## amorphous InGaZnO4 of low density (4.75 g/cm³), O atom (bonded to 3 Ga; 3.65 Å from the defect) at interstitial H (charge +1; as a hydroxyl; nearest metals Zn at 2.6 Å, In at 2.6 Å, In at 2.7 Å, Ga at 3.3 Å and Ga at 3.6 Å)
r²SCAN results
remark: not checked against measurements; a learned potential made the glass; includes a lasting rearrangement of the glass; without the cell's charged background, about 0.2 eV higher per unit of positive charge; with the core hole its sign may differ
O 1s XPS binding energy shift (initial-state approximation) referenced to the mean of all O sites in the defect-free film: 0.79 eV
defect-induced initial-state shift in the O 1s binding energy of the same atom: -0.07 eV